Simulation summary

PET-OMAD-S (machine-learned potential) run on Cd4SSb2 (I4/mmm, tetragonal) finished: volume = 27 Å³ per atom
rMS-RPBEl run on MgSnZnSe3 (P3m1) finished: volume = 22 Å³ per atom
HSE run on AgCa2Cl6Li (R3, rhombohedral), external pressure of 1.5 GPa finished: volume = 24 Å³ per atom
optB88-vdW run on NbSnZn2 (P4/mmm, tetragonal) finished: density of states within about 0.2 eV of the Fermi level = 0.645 states/eV per atom, mean Fermi velocity = 4.643 10⁵ m/s
HSE run on Al6AsN3P2 (Pmm2, orthorhombic), external pressure of 4 GPa finished: computed band gap = 0.0 eV
r²SCAN+D3(BJ) run on C6N6O3 (P2_1/c, monoclinic) (remark: without LO-TO splitting) finished: top optical phonon = 2332 cm⁻¹
SG4 run on F4Tl2Zn (I4/mmm, tetragonal) finished: volume = 17 Å³ per atom
TM run on AsGaNa (C2/m, monoclinic) (remark: doubtful: it includes the strain energy of another functional's geometry) finished: energy of formation = -0.4 eV per atom
DD-PBE0 run on C5H4O3 (P21/c), at 6 GPa finished: computed smallest direct gap = 5.659 eV
MS-PBEl run on Al4IrLu2Ni (Amm2, orthorhombic), +3% (010) biaxial strain finished: density of states within about 0.2 eV of the Fermi level = 0.492 states/eV per atom
PBEsol+DMFT run on S8V5 (C2/m, monoclinic), biaxially strained by +1.5% in the (100) plane, cell otherwise fixed finished: largest lasting moment of a d shell in the paramagnet = 2.137 μB, largest instantaneous moment of a d shell = 2.509 μB, mass enhancement of the quasiparticles = 2.452
HSE run on CuFeTa2 (P4/mmm, tetragonal) finished: density of states within about 0.2 eV of the Fermi level = 0.667 states/eV per atom, spin polarisation near the Fermi level = 18.87 %, largest spin moment on one atom = 2.332 μB